Crystal & Case & Functional & Remark & Result \\
\hline
amorphous InGaZnO4 & O atom (neighbours Ga at 1.85 Å (which has 4 O), Ga at 1.98 Å (5 O), In at 2.25 Å (5 O); 2.39 Å from the defect) at an O vacancy (charge +2; the missing O was bonded to 2 Ga and 1 Zn; nearest metals Zn at 2.1 Å, Ga at 2.4 Å, Zn at 2.9 Å, Ga at 2.9 Å and In at 3.1 Å), 1 eV broadening, energy scale calibrated to ZnO's measured peak & r²SCAN with a full core hole & not checked against measurements; a learned potential made the glass & O K-edge XANES peak height (absolute cross section, peak 1 of 3) 1.12 Mb; oxygen K-edge photoabsorption cross section at peak 2 of 3 0.79 Mb; photoabsorption cross-section σ at the 3rd of 3 O K-edge peaks 0.44 Mb \\
amorphous indium-gallium oxide (1:5 In:Ga) & O atom (neighbours Ga at 1.85 Å (which has 4 O), Ga at 1.89 Å (4 O), In at 2.13 Å (5 O); 2.38 Å from the defect) at an O vacancy (charge +2; the missing O was bonded to 1 In and 2 Ga; nearest metals Ga at 1.9 Å, In at 2.2 Å, Ga at 2.3 Å, Ga at 3.2 Å and Ga at 3.3 Å), 1 eV broadening, energy scale calibrated to ZnO's measured peak & LAK with a full core hole on r²SCAN geometries & not checked against measurements; a learned potential made the glass & O K-edge XANES peak height (absolute cross section, peak 1 of 2) 1.12 Mb; oxygen K-edge photoabsorption cross section at peak 2 of 2 0.85 Mb \\
amorphous gallium-zinc oxide (2:1 Ga:Zn) & O atom (neighbours Ga at 1.85 Å (which has 4 O), Ga at 1.85 Å (4 O), Zn at 2.02 Å (4 O)), defect-free, quenched sample 4, 1 eV broadening, energy scale calibrated to ZnO's measured peak & LAK with a full core hole on r²SCAN geometries & not checked against measurements; a learned potential made the glass & O K-edge XANES peak height (absolute cross section, peak 1 of 3) 1.01 Mb; oxygen K-edge photoabsorption cross section at peak 2 of 3 0.95 Mb; photoabsorption cross-section σ at the 3rd of 3 O K-edge peaks 0.41 Mb \\
amorphous mixed oxide of indium, gallium and zinc in the atomic proportions 5:1:6 & O atom (neighbours Zn at 2.00 Å (which has 4 O), Zn at 2.01 Å (4 O), In at 2.14 Å (6 O), In at 2.34 Å (6 O)), defect-free, quenched sample 6, 1 eV broadening, energy scale calibrated to ZnO's measured peak & r²SCAN with a full core hole & not checked against measurements; a learned potential made the glass & O K-edge XANES peak height (absolute cross section, peak 1 of 2) 1.10 Mb; oxygen K-edge photoabsorption cross section at peak 2 of 2 1.01 Mb \\
amorphous Ga-Zn oxide (Ga:Zn = 1:5) & O atom (neighbours Ga at 1.85 Å (which has 4 O), Zn at 1.94 Å (4 O), Zn at 1.99 Å (4 O); 2.36 Å from the defect) at an O vacancy (charge +2; the missing O was bonded to 1 Ga and 2 Zn; nearest metals Zn at 2.0 Å, Zn at 2.7 Å, Ga at 2.7 Å, Zn at 2.8 Å and Zn at 3.0 Å), 1 eV broadening, energy scale calibrated to ZnO's measured peak & LAK with a full core hole on r²SCAN geometries & not checked against measurements; a learned potential made the glass; includes a lasting rearrangement of the glass & O K-edge XANES peak height (absolute cross section, peak 1 of 4) 0.76 Mb; oxygen K-edge photoabsorption cross section at peak 2 of 4 0.78 Mb; photoabsorption cross-section σ at the 3rd of 4 O K-edge peaks 0.64 Mb; O K-edge XAS peak cross-section (peak 4 of 4) 0.52 Mb \\
amorphous mixed oxide of indium, gallium and zinc in the atomic proportions 5:1:3 & O atom (of a hydroxyl; neighbours Zn at 2.02 Å (which has 4 O), Zn at 2.03 Å (4 O), Zn at 2.08 Å (4 O); H at 0.997 Å; 1.0 Å from the defect) at interstitial H (charge +1; as a hydroxyl; nearest metals Zn at 2.3 Å, Zn at 2.4 Å, Zn at 2.6 Å, In at 2.8 Å and Zn at 3.0 Å), 1 eV broadening, energy scale calibrated to ZnO's measured peak & r²SCAN with half a core hole & not checked against measurements; a learned potential made the glass & O K-edge XANES peak height (absolute cross section, peak 1 of 3) 0.86 Mb; oxygen K-edge photoabsorption cross section at peak 2 of 3 1.45 Mb; photoabsorption cross-section σ at the 3rd of 3 O K-edge peaks 1.24 Mb \\
amorphous indium-gallium oxide (1:2 In:Ga) & O atom (neighbours Ga at 1.87 Å (which has 5 O), In at 2.10 Å (5 O), In at 2.17 Å (6 O), In at 2.47 Å (6 O)), defect-free, quenched sample 5, 1 eV broadening, energy scale calibrated to ZnO's measured peak & r²SCAN with half a core hole & not checked against measurements; a learned potential made the glass & O K-edge XANES peak height (absolute cross section, peak 1 of 3) 1.11 Mb; oxygen K-edge photoabsorption cross section at peak 2 of 3 0.86 Mb; photoabsorption cross-section σ at the 3rd of 3 O K-edge peaks 0.86 Mb \\
amorphous In-Zn oxide (In:Zn = 1:5) & O atom (neighbours Zn at 1.88 Å (which has 4 O), Zn at 1.99 Å (5 O), Zn at 2.03 Å (5 O), Zn at 2.13 Å (5 O)), defect-free, quenched sample 4, 1 eV broadening, energy scale calibrated to ZnO's measured peak & LAK with a full core hole on r²SCAN geometries & not checked against measurements; a learned potential made the glass & O K-edge XANES peak height (absolute cross section, peak 1 of 3) 0.88 Mb; oxygen K-edge photoabsorption cross section at peak 2 of 3 0.67 Mb; photoabsorption cross-section σ at the 3rd of 3 O K-edge peaks 0.66 Mb \\
amorphous mixed oxide of indium, gallium and zinc in the atomic proportions 1:4:1 & O atom (neighbours Ga at 1.84 Å (which has 4 O), In at 2.03 Å (5 O), Zn at 2.07 Å (5 O)), defect-free, quenched sample 1, 1 eV broadening, energy scale calibrated to ZnO's measured peak & r²SCAN with half a core hole & not checked against measurements; a learned potential made the glass & O K-edge XANES peak height (absolute cross section, peak 1 of 3) 0.88 Mb; oxygen K-edge photoabsorption cross section at peak 2 of 3 0.97 Mb; photoabsorption cross-section σ at the 3rd of 3 O K-edge peaks 0.92 Mb \\
amorphous indium-gallium oxide (1:1 In:Ga) & O atom (of a hydroxyl; neighbours Ga at 1.95 Å (which has 5 O), In at 2.16 Å (5 O); H at 0.975 Å; 0.98 Å from the defect) at interstitial H (charge +1; as a hydroxyl; nearest metals Ga at 2.4 Å, Ga at 2.4 Å, In at 2.8 Å, In at 2.9 Å and Ga at 3.0 Å), 1 eV broadening, energy scale calibrated to ZnO's measured peak & LAK with a full core hole on r²SCAN geometries & not checked against measurements; a learned potential made the glass; includes a lasting rearrangement of the glass & O K-edge XANES peak height (absolute cross section, peak 1 of 2) 1.05 Mb; oxygen K-edge photoabsorption cross section at peak 2 of 2 1.19 Mb \\
amorphous gallium-zinc oxide (1:2 Ga:Zn) & O atom (neighbours Ga at 1.81 Å (which has 4 O), Ga at 1.83 Å (4 O), Zn at 2.01 Å (4 O)), defect-free, quenched sample 3, 1 eV broadening, energy scale calibrated to ZnO's measured peak & r²SCAN with half a core hole & not checked against measurements; a learned potential made the glass & O K-edge XANES peak height (absolute cross section, peak 1 of 2) 1.17 Mb; oxygen K-edge photoabsorption cross section at peak 2 of 2 1.14 Mb \\
amorphous mixed oxide of indium, gallium and zinc in the atomic proportions 1:2:1 & O atom (neighbours Ga at 1.85 Å (which has 4 O), Ga at 1.92 Å (5 O), In at 2.06 Å (4 O)), defect-free, quenched sample 6, 1 eV broadening, energy scale calibrated to ZnO's measured peak & r²SCAN with half a core hole & not checked against measurements; a learned potential made the glass & O K-edge XANES peak height (absolute cross section, peak 1 of 4) 1.01 Mb; oxygen K-edge photoabsorption cross section at peak 2 of 4 1.28 Mb; photoabsorption cross-section σ at the 3rd of 4 O K-edge peaks 0.68 Mb; O K-edge XAS peak cross-section (peak 4 of 4) 0.47 Mb \\